CaF2-type CoSi2, dilute Po dopant by DFT-r2SCAN → Po solution energy E_sol 3.55 eV, solution energy of Po referenced to its chemical potential at saturation 3.55 eV, ΔV per Po atom 15.7 Å³, binding energy E_b of the Po–vacancy pair 1.14 eV